First-principles data

Si$_6$CSn$_4$Ge [P1, triclinic]; DFT-r2SCAN; ΔH$_{mix}$ relative to Si$_6$CGe$_5$ (C2) and Si$_6$CSn$_5$ (C2): 24.90 meV per atom
Si6CSn2Ge3 [C2]; DFT-r2SCAN; ΔH$_{mix}$ relative to Si$_6$CGe$_5$ (C2) and Si$_6$CSn$_5$ (C2): 17.99 meV per atom